First-principles data

DFT-PBEsol run on OH-terminated α-cristobalite SiO₂(101) with 4.9 single Si-OH groups per nm², band of the Si-O stretch of OH bonded to Si (the higher in wavenumber of 2 such; one mode per cell) at the reacting site after the step O-Ru(EtCp)* + N2H4 → O-Ru(NHNH2)* + EtCpH (earlier: Ru(EtCp)(dmpd) binds at O-H and loses dmpd as Hdmpd; dmpd = 2,4-dimethylpentadienyl), slab model with a cell area of 1.6 nm² (remark: the product may have lower forms) finished: mean length of the bonds involved in the stretch = 1.613 Å